{"compound": "zinc-blende GaAs", "space_group": "F-43m", "system": "Ge on As's site", "method": "HSE06", "distance between Ge and its nearest neighbor Ga in the 0 charge state [Å]": 2.40, "germanium displacement from the lattice site in the 0 charge state [Å]": 0.02}